DFT results

r2SCAN gives a (101) slab of Mg3PtAu2 (P4/mmm) (slab thickness = 12.1 Å) a surface energy of 1.27 J/m².
EAM (force field) gives a (0001) slab of Ni3Cu2Al (P-3m1) (slab thickness = 18.5 Å) a surface energy of 1.51 J/m².
WC gives a neutral O vacancy in Sc6O (P-31m) (28-site supercell, μ_Sc at the Sc-rich limit) (remark: doubtful: it includes the strain energy of another functional's geometry) a formation energy of 0.03 eV.
HSE06 gives the (010) surface of Cu2GeTe3 (Imm2) (12.6 Å film) a work function of 4.74 eV.
HSE06 gives Zr2TiSiO8 (Pm) a density of 4.454 g/cm³, a mean distance to the nearest neighbour of 1.910 Å, a lattice constant a of 4.816 Å, a lattice constant b of 3.069 Å, a lattice constant c of 9.749 Å and a β of the conventional cell of 90.23 °.
PBEsol gives K2TlBr3 (Immm) a bulk modulus of 17 GPa.
SevenNet-l3i5 (machine-learned potential) gives FeAuZn (P4/nmm) (remark: doubtful: it relaxed to a cell whose proportions differ from the given one's by over 8%) a formation energy of -0.08 eV per atom.
BEEF-vdW gives CaMn2NP (Cmcm) (remark: doubtful: it includes the strain energy of another functional's geometry) a formation energy of -0.75 eV per atom.